First-principles data

We ran PBEsol on HSE06 geometries on the Mg–Ca complex (Mg_{Al}–Ca_{Al}) in aluminum nitride (charge +1, spin 3/2, about Cs symmetry, nucleus: Mg with 4 N at 1.98 to 2.11 Å, part of the defect, 2.11 Å from the atom with the most spin) (remark: a state with opposed spins is lower; the ground state is unsure) and found that its e²qQ/h for ²⁵Mg is 12.2 MHz and its spin density integrated over the atom's Voronoi cell is 0.009 electrons.

We ran rev-vdW-DF2 with spin-orbit coupling on a 5-layer stack of InSe in AbbA CaaC AbbA BccB CaaC stacking (sites lettered from the bottom, anions in capitals) (remark: not checked against measurements) and found that its avg. ESP at layer 2 atoms minus avg. ESP at layer 1 atoms (bottom-up numbering) is 33.7 mV, its avg. ESP at layer 3 atoms minus avg. ESP at layer 2 atoms (bottom-up numbering) is -5.8 mV, its avg. ESP at layer 4 atoms minus avg. ESP at layer 3 atoms (bottom-up numbering) is -9.4 mV and its avg. ESP at layer 5 atoms minus avg. ESP at layer 4 atoms (bottom-up numbering) is -29.3 mV.

We ran ωB97X-D3(BJ) on the reactant complex of the gas-phase ligand exchange Rh(MeCp)(chd) + AlCl3 → Rh(chd)Cl + Al(MeCp)Cl2 (singlet; chd: 1,3-cyclohexadiene) and found that its Rh–C distance (bond broken in the reaction) is 2.23 Å, its Rh-C Mayer bond order (bond broken by the reaction) is 1.58, its Al–Cl distance (bond broken in the reaction) is 2.11 Å, its Al-Cl Mayer bond order (bond broken by the reaction) is 1.15, its d(Rh–Cl) for the bond formed by the reaction is 5.14 Å and its Mayer bond order of the Rh–Cl bond formed in the reaction is 0.00.

We ran HISS on the H–S complex (Hᵢ–S_{C}) in cubic carbon (Fd3̄m) (net spin 0 μB at charge +1 and 1 μB at charge 0) (remark: such values missed their lab check) and found that its vertical PL energy, conduction band electron captured by the defect at q = +1 is 1.01 eV, its vertical optical ionization energy, electron to the conduction band, initial charge state 0 is 2.09 eV, its vertical emission energy for radiative hole capture at charge state 0 is 3.93 eV and its vertical absorption energy for exciting a valence band electron to the defect at charge +1 is 5.01 eV.

We ran r2SCAN on HSE06 geometries on the H–Ga complex (Hᵢ–Ga_{Si}) in 4H-silicon carbide (4H polytype, charge -1, spin 1/2, on the quasi-cubic site of Si, about Cs symmetry, nucleus: Ga with 4 C at 1.99 to 2.01 Å, part of the defect, 2.42 Å from the atom with the most spin) (remark: this charge is never the stable one; the isotropic part lacks core polarization; in a test radical the isotropic part was over 25% off the all-electron value) and found that its gallium-69 contact hyperfine constant is 76.7 MHz and its axial hyperfine coupling constant b of ⁶⁹Ga (with A∥ = a + 2b) is 3.87 MHz.

We ran r2SCAN meta-GGA on an In atom (neighbours O at 2.11, 2.15, 2.19, 2.19 and 2.26 Å; H at 1.88 Å; nearest metal Ga at 3.05 Å; 1.88 Å from the defect) at an O vacancy holding one H (charge -1; as H on metal; the missing O was bonded to 4 In; nearest metals In at 2.1 Å, In at 2.2 Å, In at 2.3 Å, In at 2.4 Å and Ga at 2.7 Å) in amorphous In-Ga oxide (In:Ga = 2:1) (remark: such values missed their lab check, which had only other elements; a learned potential made the glass; it may ionize in a larger cell; metals trap two of the electrons, and in HSE06 such forms are almost never as stable as charge +1) and found that its C_Q (e²qQ/h) of ¹¹⁵In is -77 MHz and its ηQ is 0.16.

We ran HSE06 ΔSCF on r2SCAN+rVV10 geometries on an O atom (in C6H13O3V; bonded to C and V; accepting an H bond from O) of the adsorbed product of the step O-VO(OiPr)2* + H → O-VO(OiPr)(OCMe2)* + H2 (earlier: VO(OiPr)3 binds at O-H and loses OiPr as iPrOH) on α-cristobalite SiO₂(101) with 4.9 Q³ silanols/nm² (coverage 0.61 per nm²) (remark: not checked against measurements; the product may have lower forms) and found that its core-level O 1s binding-energy shift (relative to O bonded to C and V in gaseous VO(OiPr)3) is -0.63 eV.

We ran RPBE//rev-vdW-DF2 on AlI2 adsorbed on Al/Co-terminated CoAl(110) precovered with 6.6 Cl per nm² (0.91 nm² cell) (remark: the same calculation in rev-vdW-DF2 missed its lab check on clean surfaces; an adsorbed state may be short-lived; a bond is so stretched that an adsorbate may be little more than its pieces) and found that its adsorption energy penalty vs. the clean surface (positive = weaker binding) is 1.55 eV.

When HCOOH* → COOH* + H* on Ir(111) precovered with 7.8 CO/nm² (1.03 nm² cell) is calculated with rev-vdW-DF2 (remark: this method missed its lab check on clean surfaces' barriers; the layer rearranges into a higher form than its reference, and a lower one may exist; any barrier to entering the layer is left out; the saddle is mainly another motion than the bond's breaking), the apparent activation barrier, referenced to the gas-phase reactant is 0.24 eV.

When an O atom (bonded to 1 In and 2 Ga; 2.83 Å from the defect) at interstitial H (charge -1; as a hydroxyl; nearest metals Ga at 2.4 Å, Ga at 2.5 Å, In at 2.6 Å, Ga at 2.8 Å and In at 3.2 Å) in amorphous In-Ga-Zn oxide (In:Ga:Zn = 2:3:1) is calculated with LAK on r2SCAN geometries (remark: such values missed their lab check; a learned potential made the glass; the structure isn't a minimum in HSE06; metals trap two of the electrons, and in HSE06 such forms are almost never as stable as charge +1), the ¹⁷O C_Q is 4.58 MHz.

When the gas-phase formation of TaBr₃F₂ and HBr from TaBr₄F and HF by protonolysis is calculated with PBE0-D3(BJ)//ωB97X-D3(BJ) (remark: the same calculation in ωB97M-V missed its lab check on transition metals' reaction enthalpies), the H(products) − H(reactants) at 298 K is -32.9 kJ/mol.

When an O atom (bonded to 4 Zn; 3.03 Å from the defect) at interstitial H (charge -1; as H on metal; nearest metals Zn at 1.7 Å, Ga at 1.7 Å, Zn at 2.7 Å, Zn at 3.0 Å and Zn at 3.1 Å) in Ga-Zn-O in the amorphous phase (Ga:Zn at. ratio 1:2) is calculated with r2SCAN meta-GGA (remark: such values missed their lab check; a learned potential made the glass; usually not the lowest form at this charge), the ¹⁷O C_Q is 4.47 MHz and the ηQ is 0.11.

We ran rev-vdW-DF2 on H loss from Si₂H₆* to form SiH₃SiH₂* and H* on the Si-terminated (111) facet of C54-type TiSi₂ already bearing 15.4 F adatoms per nm² (1.36 nm² cell) (remark: this method missed its lab check on clean surfaces' barriers; the surface itself rearranges; the layer rearranges into a lower form than its reference; it may split as it lands; the layer has a lower arrangement that the search missed; counts from the reactant's rearranged layer; the top may be too high, as its layer is in a higher form than the reactant's; may include a further rebuilding of the surface) and found that its ETS − EIS, with the adsorbed reactant as initial state is 1.58 eV.

We ran r2SCAN meta-GGA on Cu at the Ir(111)/TaN(0001) coincidence interface with N-terminated WC-type TaN (most stable interstitial site, one solute atom per 1.02 nm², matched at 16:13 surface cells, rotated by 13.9°, TaN strained by 2.7% and 2.7%) (remark: not checked against measurements; an idealized interface, with no sites tried inside the TaN) and found that its impurity segregation energy with respect to the substitutional position in bulk Ir (negative = attractive) is -0.88 eV.

When tetragonal (P4mm) PbZr₀.₅Ti₀.₅O₃(001) sandwiched between SrO-terminated SrVO₃(001) electrodes under short-circuit conditions (17 cation planes thick, ending in (Zr,Ti)O2, ordered alloy, cubic perovskite SrVO3 strained to fit the film, abrupt single-domain model) is calculated with r2SCAN+rVV10 (remark: not checked against measurements; sensitive to spin; carriers spilled into the film in r2SCAN+rVV10, so barriers and fields reflect a pinned band edge, not the interface), the displacement field D in the middle of the film is 64.9 μC cm⁻².

We ran HSE06 hybrid DFT on the Ti–Si complex (Ti_{Zr}–Si_{Zr}) in baddeleyite (zirconia) (charge -1, spin 1/2, about C1 symmetry, nucleus: Ti with 7 O at 2.01 to 2.37 Å and 1 Si at 2.84 Å, part of the defect and with the most spin) (remark: transition-metal guests' couplings missed their lab check; much of the isotropic part may be the PAW potential's error; the orbital term is left out, and may be large) and found that its isotropic HFCC of titanium-47 is 45.2 MHz.

We ran RPBE on rescaled rev-vdW-DF2 geometries on chlorine ingress at the (111) face of copper (2.0 Cl atoms/nm², from its most stable site on the surface to that 2.15 to 4.3 Å deep) (remark: not checked against measurements; a whole plane shifted sideways, so it may depend on the slab's size; the saddle leads to a state with a displaced host atom) and found that its Ea (overall, without ZPE) is 4.68 eV.

We ran transition-state theory on r2SCAN+rVV10 with PBEsol's prefactor on Si/Ru(101̄0) (single adatom) (remark: this method missed its lab check on barriers; the slab's magnetism may be an artefact) and found that its single-path hopping rate in the second most favorable direction at 25 °C is 2e-10 s⁻¹, its single-path hopping rate in the second most favorable direction at 100 °C is 6.2e-06 s⁻¹, its single-path hopping rate in the second most favorable direction at 250 °C is 0.82 s⁻¹ and its single-path hopping rate in the second most favorable direction at 400 °C is 560 s⁻¹.

When the nearest metal to an H on metal at an O vacancy holding one H (charge -1; with two electrons trapped on metals) in amorphous 3:2:1 indium-gallium-zinc oxide is calculated with HSE06 on r2SCAN geometries (remark: such values missed their lab check, which had only other elements; a learned potential made the glass; most sites may ionize in a larger cell; some sites include a lasting rearrangement of the glass; most sites are probably less stable than at charge +1), the average absolute ¹¹⁵In quadrupole coupling constant C_Q over 12 sites occupied by In is 281 MHz, the min abs(C_Q) for ¹¹⁵In over 12 sites where that atom is In is 62 MHz, the largest absolute ¹¹⁵In quadrupole coupling constant C_Q among 12 sites where the atom is In is 544 MHz, the 1σ scatter of absolute ¹¹⁵In C_Q values over 12 sites occupied by In is 159 MHz, the ⟨abs(C_Q)⟩ of ¹¹⁵In over 9 sites bonded to 4 O and 1 H is 321 MHz and the ⟨abs(C_Q)⟩ of ¹¹⁵In over 3 sites bonded to 5 O and 1 H is 160 MHz.

When a C atom (bonded to 3 H and C) of intact adsorbed HNEtMe on bare CoSi2(111), ending in a Si-Co-Si trilayer (coverage 0.91 per nm²) is calculated with r2SCAN ΔSCF on r2SCAN+rVV10 geometries (remark: not checked against measurements; the hole is probably overscreened in this small cell), the core-level C 1s binding-energy shift (relative to C bonded to 3 H and C in gaseous HNEtMe, after adding the adsorbate-free surface's work function) is 0.33 eV and the final-state (screening) part of the C 1s shift (relative to C bonded to 3 H and C in gaseous HNEtMe, after adding the adsorbate-free surface's work function) is -1.59 eV.

When substitutional Co on the Ti site in anatase titanium dioxide (charge -2, spin 3/2, about C2 symmetry, nucleus: Ti with 6 O at 1.83 to 2.00 Å, 3.76 Å from the atom with the most spin, mean of 2 alike) is calculated with HSE06 hybrid DFT (remark: hardly checked against measurements for such a metal), the isotropic HFCC of titanium-47 is -0.26 MHz and the dipolar hyperfine constant T for ⁴⁷Ti (A∥ = a_iso + 2T) is -0.15 MHz.

We ran PBEsol ΔSCF on r2SCAN+rVV10 geometries on an F atom (bonded to C, and to Hf of the surface) of intact adsorbed hexafluorobutadiene on bare monoclinic HfO2(-111) (coverage 0.76 per nm²) (remark: not checked against measurements; at best metastable, as a reacted form is lower) and found that its F 1s core-electron binding energy shift (ΔCEBE) from F attached to C by a bond of 1.31 Å in gaseous C₄F₆ is -3.09 eV.

When Pd diffusion via vacancies in hexagonal Ta₂AlC (P6₃/mmc) (on Al's site, paired with a vacancy of Al) is calculated with optB86b-vdW on r2SCAN geometries (remark: the same calculation in r2SCAN missed its lab check), the Q at fixed vacancy concentration is 0.83 eV.

When the aqueous ligand substitution [B(H₂PO₄)(OH)₂(H₂O)] + H₃PO₄ → [B(H₂PO₄)₂(OH)(H₂O)] + H₂O (ligand, in any protonation state: phosphate) is calculated with r2SCAN-D4/SMD//B3LYP-D4 with 12 explicit outer waters (remark: not checked against measurements, and ωB97M-V/SMD's mean absolute error on binding constants is 2.5 log units), the common logarithm of the reaction equilibrium constant at 25 °C is -2.2.

When an extra Ar atom in amorphous Ti37Al27C36 (in one cell, at the highest saddle of the easiest endless path, with nearby atoms Ti 2.30, C 2.48, Al 2.56, Ti 2.63 Å away, without zero-point energy) is calculated with PBEsol on rescaled r2SCAN geometries (remark: not checked against measurements; a saddle's energy may be too low, if the glass itself settled; an unconverged hop may be higher; for H in metallic glasses such barriers are mostly above the measured ones; a learned potential made the glass), the activation energy for permeation per atom, referenced to gaseous Ar is 6.36 eV.

When a pair of substitutional manganese (replacing cobalt) and interstitial carbon atoms in cubic cobalt (Fm3̄m) (108-site supercell) is calculated with RPBE on rescaled r2SCAN geometries (remark: not checked against measurements; only an order of magnitude, with no vibrational entropy), the log₁₀ Keq for the pairing reaction X + Y ⇌ XY at 100 °C (dilute limit, concentrations normalized per host atom) is 2.4 and the log₁₀ Keq for the pairing reaction X + Y ⇌ XY at 400 °C (dilute limit, concentrations normalized per host atom) is 1.8.

When the 16 O atoms (those within 4 Å of the defect) at an O vacancy with one H 2.1 Å away (charge -1; as H on metal; the missing O was bonded to 1 Ga and 2 Zn; the metals nearest to the vacant site are Ga at 1.5 Å, Zn at 1.6 Å, Zn at 1.9 Å, Ga at 3.3 Å and Zn at 3.4 Å) in amorphous In-Ga-Zn oxide (In:Ga:Zn = 1:1:4) is calculated with r2SCAN meta-GGA (remark: not checked against measurements; a learned potential made the glass; it may ionize in a larger cell; metals trap two of the electrons, and in HSE06 such forms are almost never as stable as charge +1; without the cell's charged background, about 0.2 eV higher per unit of positive charge), the average initial-state O 1s BE shift vs. the same atoms in the defect-free cell is -0.14 eV.

We ran harmonic transition-state theory on optB88-vdW//rev-vdW-DF2 on the reaction Ni(CH2CHCH2)(Cp)* → Ni(CH2CHCH2)* + (Cp)* on Al-terminated Ni2Al3(10-11) (remark: the same calculation in rev-vdW-DF2 missed its lab check on barriers; DFT didn't follow the whole path) and found that its log10 of the rate constant of the forward reaction in s⁻¹ at 200 °C is 7.7, its log10 of the rate constant of the forward reaction in s⁻¹ at 300 °C is 8.5, its log10 of the rate constant of the forward reaction in s⁻¹ at 400 °C is 9.1, its lg(k_rev/s⁻¹) at 300 °C, site-normalised, unit coverages is -16.4 and its log10 γ at 300 °C, γ = reaction probability per gas-surface collision is 0.0.

When the second transition state in the aqueous cleavage of the Ge-Si bond of GeH2(SiH3)-SiH3 (a cluster model of SiGe) by OH⁻ (4 further explicit waters, etchant at 1 mol/L, direct path with no adduct; at this point: H transfer) is calculated with ωB97M-V/SMD//B3LYP-D4, the partial charge on the central Ge from IAO population analysis is 0.62 e and the IAO-derived partial atomic charge on the Si being displaced is 0.01 e.

When substitutional Cd on the Al site in α-alumina (charge +1, spin 1, about C3 symmetry, nucleus: O with 3 Al at 1.84 to 1.96 Å and 1 Cd at 2.04 Å, 2.8 Å from the atom with the most spin, mean of 3 alike) is calculated with DD-PBE0 on HSE06 geometries, the isotropic part of the ¹⁷O hyperfine tensor is -14.6 MHz, the anisotropic part b of the ¹⁷O hyperfine interaction (A∥ = a_iso + 2b) is -20.3 MHz, the electric quadrupole interaction constant eQV_zz/h of O-17 is -5.04 MHz and the spin density integrated over the atom's Voronoi cell is 0.227 electrons.

When an O atom (bonded to 2 Ga and 2 Zn at 1.91 to 2.08 Å) in Ga-Zn-O in the amorphous phase (Ga:Zn at. ratio 2:1) (defect-free, quenched sample 5) is calculated with r2SCAN meta-GGA (remark: such values missed their lab check; a learned potential made the glass; the sign means little, as η is near 1), the ¹⁷O C_Q is 1.95 MHz and the ηQ is 0.98.

We ran r2SCAN + Kubo-Greenwood on PBEsol geometries on Ag randomly substituted for Mo in cubic molybdenum (Im3̄m) (6.0 per 100 lattice sites, atoms at rest, averaged over directions) and found that its ρ_res is 36.0 uOhm cm and its ρ_res/c (c = defect concentration) is 6.0 μΩ cm per % of sites.